Simulation summary

GeO2 (amorphous), one NH3 molecule, at one cell's bottleneck, centred 2.81 Å from the nearest atom of the undisturbed glass, closest contact H to O 2.24 Å
functional: r2SCAN+rVV10
remark: not checked against measurements; a learned potential made the glass; one of the path's saddles is unconfirmed, so the barrier may be too low; a lower path may be missing
permeation barrier (highest point on the lowest-barrier path through the glass, relative to the free gas): -0.27 eV
percolation barrier for diffusion through the glass, measured from the deepest site: 1.18 eV
zero-point energy (ZPE) correction to the energy barrier for permeation: 0.05 eV

GeS2 (amorphous), one CO molecule, at one cell's bottleneck, centred 2.52 Å from the nearest atom of the undisturbed glass, closest contact C to S 2.91 Å
functional: PBE0-D3(BJ) on r2SCAN+rVV10 geometries
remark: not checked against measurements; a learned potential made the glass; one of the path's saddles is unconfirmed, so the barrier may be too low
permeation barrier (highest point on the lowest-barrier path through the glass, relative to the free gas): 0.30 eV
percolation barrier for diffusion through the glass, measured from the deepest site: 0.60 eV

normal-density amorphous SiO2 generated by bond switching, one Cl2 molecule, at one cell's bottleneck, in a ring of 7 Si and 7 O atoms, centred 1.94 Å from the nearest atom of the undisturbed glass, closest contact Cl to O 2.66 Å
functional: r2SCAN on r2SCAN+rVV10 geometries
remark: not checked against measurements; the glass is a bond-switching model
permeation barrier (highest point on the lowest-barrier path through the glass, relative to the free gas): 2.24 eV
percolation barrier for diffusion through the glass, measured from the deepest site: 2.43 eV

amorphous GeSe2, one Xe atom, at one cell's bottleneck, in a ring of 10 Ge and 10 Se atoms, centred 2.48 Å from the nearest atom of the undisturbed glass, closest contact Xe to Se 3.20 Å
functional: rev-vdW-DF2 on r2SCAN+rVV10 geometries
remark: not checked against measurements; a learned potential made the glass; the top is approximate, as no saddle converged
permeation barrier (highest point on the lowest-barrier path through the glass, relative to the free gas): 0.67 eV
percolation barrier for diffusion through the glass, measured from the deepest site: 0.86 eV

amorphous Ta3N5, one He atom, at one cell's bottleneck, in a ring of 4 Ta and 4 N atoms, centred 1.84 Å from the nearest atom of the undisturbed glass, closest contact He to N 2.04 Å
functional: r2SCAN+rVV10
remark: not checked against measurements; a learned potential made the glass; bonds of the glass change
permeation barrier (highest point on the lowest-barrier path through the glass, relative to the free gas): 1.90 eV
percolation barrier for diffusion through the glass, measured from the deepest site: 1.64 eV
zero-point energy (ZPE) correction to the energy barrier for permeation: 0.10 eV

LaAlO3 (amorphous), one Ne atom, at one cell's bottleneck, in a ring of 2 Al, 2 La and 4 O atoms, centred 1.35 Å from the nearest atom of the undisturbed glass, closest contact Ne to O 2.32 Å
functional: rev-vdW-DF2 on r2SCAN+rVV10 geometries
remark: not checked against measurements; a learned potential made the glass; bonds of the glass change; the top is approximate, as no saddle converged
permeation barrier (highest point on the lowest-barrier path through the glass, relative to the free gas): 2.19 eV
percolation barrier for diffusion through the glass, measured from the deepest site: 1.74 eV

amorphous SnO2, one Kr atom, at one cell's bottleneck, in a ring of 5 Sn and 5 O atoms, centred 1.62 Å from the nearest atom of the undisturbed glass, closest contact Kr to O 2.47 Å
functional: rev-vdW-DF2 on r2SCAN+rVV10 geometries
remark: not checked against measurements; a learned potential made the glass; bonds of the glass change
permeation barrier (highest point on the lowest-barrier path through the glass, relative to the free gas): 5.11 eV
percolation barrier for diffusion through the glass, measured from the deepest site: 4.62 eV

Y2O3 (amorphous), one triplet O2 molecule, at one cell's bottleneck, centred 1.6 Å from the nearest atom of the undisturbed glass, closest contact O to O 2.18 Å
functional: r2SCAN+rVV10
remark: not checked against measurements; a learned potential made the glass; bonds of the glass change; the search can miss sites where the gas takes an electron or reacts; for the intact gas, which may also react with the glass; the gas reacts beyond the saddle; counted from a lower form of the glass; the gas is partly an ion, which semilocal DFT favours; some of the gas's spin passes to the glass; one of the path's saddles is unconfirmed, so the barrier may be too low; a lower path may be missing
permeation barrier (highest point on the lowest-barrier path through the glass, relative to the free gas): 2.50 eV
percolation barrier for diffusion through the glass, measured from the deepest site: 2.09 eV
zero-point energy (ZPE) correction to the energy barrier for permeation: 0.06 eV

amorphous InGaZnO4, one Ar atom, at one cell's bottleneck, centred 0.75 Å from the nearest atom of the undisturbed glass, closest contact Ar to In 2.70 Å
functional: PBE0-D3(BJ) on r2SCAN+rVV10 geometries
remark: not checked against measurements; a learned potential made the glass; bonds of the glass change; the gas only turns or shifts at the saddle; a lower path may be missing
permeation barrier (highest point on the lowest-barrier path through the glass, relative to the free gas): 4.67 eV
percolation barrier for diffusion through the glass, measured from the deepest site: 2.97 eV

amorphous WO3, one N2 molecule, at one cell's bottleneck, centred 2.89 Å from the nearest atom of the undisturbed glass, closest contact N to O 3.00 Å
functional: rev-vdW-DF2 on r2SCAN+rVV10 geometries
remark: not checked against measurements; a learned potential made the glass; its cells are open ones, with large voids; what the saddle joins is unconfirmed; a lower path may be missing; the top is approximate, as no saddle converged
permeation barrier (highest point on the lowest-barrier path through the glass, relative to the free gas): -0.11 eV

x = 1.5 composition of a-SiOₓ modeled by Si44O66, one N2 molecule, at one cell's bottleneck, in a ring of 10 Si and 9 O atoms, centred 2.48 Å from the nearest atom of the undisturbed glass, closest contact N to O 2.71 Å
functional: rev-vdW-DF2 on r2SCAN+rVV10 geometries
remark: not checked against measurements; the glass is a bond-switching model
permeation barrier (highest point on the lowest-barrier path through the glass, relative to the free gas): 0.24 eV
percolation barrier for diffusion through the glass, measured from the deepest site: 0.49 eV

HfAl2O5 (amorphous), one N2 molecule
functional: PBE0-D3(BJ) on r2SCAN+rVV10 geometries
remark: not checked against measurements; a learned potential made the glass; for the intact gas, which may also react with the glass; in some cells the gas is partly an ion, which semilocal DFT favours, or one of the path's saddles is unconfirmed, so the barrier may be too low, or a lower path may be missing, or the gas reacts beyond the saddle
activation energy for permeation, from the gas phase to the top of the easiest path through the glass (median of 5 cells): 4.86 eV

Si4O5N2 (amorphous), one Cl2 molecule, at one cell's bottleneck, in a ring of 7 Si, 3 N and 4 O atoms, centred 2.13 Å from the nearest atom of the undisturbed glass, closest contact Cl to O 2.57 Å
functional: r2SCAN on r2SCAN+rVV10 geometries
remark: not checked against measurements; a learned potential made the glass; for the intact gas, which may also react with the glass
permeation barrier (highest point on the lowest-barrier path through the glass, relative to the free gas): 4.82 eV
percolation barrier for diffusion through the glass, measured from the deepest site: 4.26 eV

ZrSiO4 (amorphous), one Kr atom, at one cell's bottleneck, in a ring of 5 Zr, 4 Si and 9 O atoms, centred 1.84 Å from the nearest atom of the undisturbed glass, closest contact Kr to O 2.63 Å
functional: r2SCAN on r2SCAN+rVV10 geometries
remark: not checked against measurements; a learned potential made the glass; bonds of the glass change
permeation barrier (highest point on the lowest-barrier path through the glass, relative to the free gas): 2.53 eV
percolation barrier for diffusion through the glass, measured from the deepest site: 1.66 eV

As2Se3 (amorphous), one N2 molecule
functional: PBE0-D3(BJ) on r2SCAN+rVV10 geometries
remark: not checked against measurements; a learned potential made the glass; in some cells one of the path's saddles is unconfirmed, so the barrier may be too low, or a lower path may be missing, or the top is approximate, as no saddle converged, or what the saddle joins is unconfirmed, or the barrier is only a lower bound for its path
activation energy for permeation, from the gas phase to the top of the easiest path through the glass (median of 5 cells): 0.86 eV
activation energy for diffusion, from the most stable site to the top of the easiest path through the glass (median of 5 cells): 0.98 eV

Ga2O3 (amorphous), one Kr atom, at one cell's bottleneck, in a ring of 6 Ga and 6 O atoms, centred 1.16 Å from the nearest atom of the undisturbed glass, closest contact Kr to O 2.64 Å
functional: r2SCAN on r2SCAN+rVV10 geometries
remark: not checked against measurements; a learned potential made the glass; bonds of the glass change; a lower path may be missing
permeation barrier (highest point on the lowest-barrier path through the glass, relative to the free gas): 5.97 eV
percolation barrier for diffusion through the glass, measured from the deepest site: 5.10 eV

borosilicate glass (Si30B8O72 model, Si:B = 15:4), one He atom
functional: PBE0-D3(BJ) on r2SCAN+rVV10 geometries
remark: not checked against measurements; the glass is a bond-switching model
activation energy for permeation, from the gas phase to the top of the easiest path through the glass (median of 5 cells): 0.20 eV
activation energy for diffusion, from the most stable site to the top of the easiest path through the glass (median of 5 cells): 0.26 eV

Sc2O3 (amorphous), one He atom, at one cell's bottleneck, in a ring of 4 Sc and 4 O atoms, centred 1.5 Å from the nearest atom of the undisturbed glass, closest contact He to O 2.04 Å
functional: PBE0-D3(BJ) on r2SCAN+rVV10 geometries
remark: not checked against measurements; a learned potential made the glass
permeation barrier (highest point on the lowest-barrier path through the glass, relative to the free gas): 1.34 eV
percolation barrier for diffusion through the glass, measured from the deepest site: 0.85 eV